Calculations on TiFePd2 (space group I4/mmm) with r2SCAN-L yield a density of states within about 0.2 eV of the Fermi energy of 0.666 states/eV per atom, an average Fermi velocity of 3.766 10⁵ m/s, a spin polarization around the Fermi energy of -40.53 % and a maximum local spin moment of 2.769 Bohr magnetons.
With TASK, we obtain for NiZrGeAs (space group P4/nmm) (at 2 GPa) (remark: doubtful: differences from other cells or methods may come from unequal k-meshes, smearings or other settings) a density of states within about 0.2 eV of the Fermi energy of 0.564 states/eV per atom, a spin polarization around the Fermi energy of -54.87 % and a maximum local spin moment of 0.283 Bohr magnetons.
With hybrid DFT (HSE06), we obtain for Ni$_{4}$FePt$_{3}$ (space group Pmm2) a density of states within about 0.2 eV of the Fermi energy of 0.355 states/eV per atom, a spin polarization around the Fermi energy of -36.32 % and a maximum local spin moment of 3.564 Bohr magnetons.
With rVV10, we obtain for Ti2Fe2RhPdAl2 (space group P-4m2) a density of states within about 0.2 eV of the Fermi energy of 0.462 states/eV per atom, a spin polarization around the Fermi energy of -1.03 % and a maximum local spin moment of 0.747 Bohr magnetons.
With LAK, we obtain for beta-WB (space group Cmcm) a density of states within about 0.2 eV of the Fermi energy of 0.356 states/eV per atom and an average Fermi velocity of 7.105 10⁵ m/s.
Calculations on AgCu2Al4 (space group R-3m) (at 4 GPa) with DFT (r2SCAN) yield a density of states within about 0.2 eV of the Fermi energy of 0.259 states/eV per atom.
Calculations on Bi$_{4}$Cd$_{5}$Sr (space group P$\bar{3}$m1) (uniaxial [11$\bar{2}$0] strain of +1%) with DFT (LDA) yield a density of states within about 0.2 eV of the Fermi energy of 0.283 states/eV per atom.
Calculations on CuSr$_{5}$ (space group P4/mmm) with DFT (r2SCAN) yield a density of states within about 0.2 eV of the Fermi energy of 1.059 states/eV per atom.
Calculations on PbAl$_{4}$Pt (space group P4/mmm) with BEEF-vdW yield a density of states within about 0.2 eV of the Fermi energy of 0.340 states/eV per atom.
With r2SCAN+D3(BJ)-ATM, we obtain for hexagonal MoP ([11$\bar{2}$0], [0001] shear strain component = +1.2%) a density of states within about 0.2 eV of the Fermi energy of 0.368 states/eV per atom, an average Fermi velocity of 6.454 10⁵ m/s, a total energy per atom referenced to zero strain of 1.170 meV per atom and a shear component of the stress tensor of 2.182 GPa.
With HISS, we obtain for Y3Cd4Al2 (space group C2/m) a density of states within about 0.2 eV of the Fermi energy of 0.519 states/eV per atom.
Calculations on SnWS$_{2}$Se$_{2}$ (space group R3m) (under an applied pressure of 4.5 GPa) with DFT (LDA) yield a density of states within about 0.2 eV of the Fermi energy of 0.219 states/eV per atom.
Calculations on Zr3AlSe (space group Cmcm) (on the lattice of Zr3AlS) with HSEsol yield a density of states within about 0.2 eV of the Fermi energy of 0.526 states/eV per atom.
With DFT-PBEsol, we obtain for Cu7Sn3 (space group C2/m) (-1.5% uniaxial strain along [001]) a density of states within about 0.2 eV of the Fermi energy of 0.315 states/eV per atom.
With DFT (r2SCAN), we obtain for Zn$_{3}$Pt$_{2}$Ce (space group P6/mmm) (-2% biaxial strain parallel to (0001)) a density of states within about 0.2 eV of the Fermi energy of 1.166 states/eV per atom, a spin polarization around the Fermi energy of 56.62 %, a maximum local spin moment of 0.547 Bohr magnetons, a total energy per atom referenced to zero strain of 7.760 meV per atom and a mean in-plane stress σ$_{∥}$ (positive = tensile) of -3.591 GPa.
Calculations on Pt$_{2}$Si$_{3}$ (space group P6$_{3}$/mmc) (under an applied pressure of 8 GPa) with DFT (r2SCAN) yield a density of states within about 0.2 eV of the Fermi energy of 0.234 states/eV per atom.
Calculations on Ag$_{5}$MgSr (space group I$\bar{4}$m2) (-1% biaxial strain parallel to (001)) with DFT (r2SCAN) yield a density of states within about 0.2 eV of the Fermi energy of 0.373 states/eV per atom, a total energy per atom referenced to zero strain of 1.639 meV per atom and a mean in-plane stress σ$_{∥}$ (positive = tensile) of -1.295 GPa.
With hybrid DFT (HSE06), we obtain for Co$_{2}$Ta (space group Fd$\bar{3}$m) (+0.75% biaxial strain parallel to (001)) a density of states within about 0.2 eV of the Fermi energy of 0.909 states/eV per atom, a spin polarization around the Fermi energy of 6.61 % and a maximum local spin moment of 1.615 Bohr magnetons.
With r2SCAN+SOC, we obtain for SnHfMoS6 (space group P3m1) (at 4 GPa) a density of states within about 0.2 eV of the Fermi energy of 0.181 states/eV per atom.
With DFT (r2SCAN), we obtain for Ni$_{4}$CoFe (space group Pmmm) a density of states within about 0.2 eV of the Fermi energy of 0.759 states/eV per atom, a spin polarization around the Fermi energy of -63.58 % and a maximum local spin moment of 2.986 Bohr magnetons.
With rev-vdW-DF2, we obtain for Ti$_{3}$SSe$_{3}$Te$_{2}$ (space group P3m1) a density of states within about 0.2 eV of the Fermi energy of 0.422 states/eV per atom.
With SCAN+rVV10, we obtain for GaPtMg (space group P6$_{3}$/mmc) a density of states within about 0.2 eV of the Fermi energy of 0.289 states/eV per atom and a ΔE relative to I4mm of -102.6 meV per atom.
With DFT (r2SCAN), we obtain for Ta2Se3 (space group P21/m) (-0.75% biaxial strain in the (100) plane) a density of states within about 0.2 eV of the Fermi energy of 0.385 states/eV per atom, a total energy per atom referenced to zero strain of 1.084 meV per atom and a mean in-plane stress σ$_{∥}$ (positive = tensile) of -1.270 GPa.
Calculations on SnZrSe$_{2}$Te$_{2}$ (space group P$\bar{3}$m1) (-3% biaxial strain parallel to (0001)) with DFT (LDA) yield a density of states within about 0.2 eV of the Fermi energy of 0.398 states/eV per atom.
With r2SCAN+rVV10, we obtain for Cd$_{2}$Ni$_{3}$Ir$_{3}$ (space group Pmmm) a density of states within about 0.2 eV of the Fermi energy of 1.078 states/eV per atom, a spin polarization around the Fermi energy of -16.41 % and a maximum local spin moment of 0.603 Bohr magnetons.
With DFT-PBEsol, we obtain for PbO$_{2}$ (space group I4$_{1}$/amd) (+3% biaxial strain parallel to (100)) a density of states within about 0.2 eV of the Fermi energy of 0.751 states/eV per atom, a total energy per atom referenced to zero strain of 15.61 meV per atom and a mean in-plane stress σ$_{∥}$ (positive = tensile) of 4.747 GPa.
With DFT-PBEsol, we obtain for Pt2Cu3Au3 (space group Pm) (Pm order with 33% unlike pairs) a density of states within about 0.2 eV of the Fermi energy of 0.388 states/eV per atom and a total energy with respect to the P2/m configuration with 67% unlike-atom pairs of 45.70 meV per atom.
Calculations on MoSnS$_{2}$Se$_{2}$ (space group Pm) (under an applied pressure of 2 GPa) with hybrid DFT (HSE06) yield a density of states within about 0.2 eV of the Fermi energy of 0.171 states/eV per atom.
With WC, we obtain for GaRe$_{5}$ (space group Cmmm) a density of states within about 0.2 eV of the Fermi energy of 0.954 states/eV per atom.
Calculations on Mo$_{2}$Cr$_{4}$V (space group R$\bar{3}$m) with vdW-DF-C09 yield a density of states within about 0.2 eV of the Fermi energy of 0.590 states/eV per atom.
With GAM, we obtain for Ni$_{4}$Hg$_{3}$Si (space group P4/mmm) (under an applied pressure of 9 GPa) a density of states within about 0.2 eV of the Fermi energy of 0.434 states/eV per atom.
With hybrid DFT (HSE06), we obtain for RuZr$_{6}$TeSe (space group P$\bar{6}$) a density of states within about 0.2 eV of the Fermi energy of 0.505 states/eV per atom.